CoNiZn2 (space group Fm-3m), (110) surface, 8.0 Å film / PBEsol / magnetic moment per atom 0.1 μB/atom
Sr3IrO6 (space group C2/m, no. 12) / r²SCAN / magnetic moment per atom 0.3 μB/atom